DFT results

According to PBEsol ΔSCF on r2SCAN+rVV10 geometries, a surface Mg atom (bonded to 5 O, and to N of the adsorbate; 0.1 Å above the adsorbate-free surface's top heavy atom) beside intact adsorbed NH3 on pristine MgO(100) (coverage 0.71 × 10¹⁴ cm⁻²) (remark: its calibration, in a metal, may not carry over) has a core-level Mg 2p3/2 binding energy (from the vacuum level of the adsorbate-free surface, calibrated to one measured line) of 53.42 eV.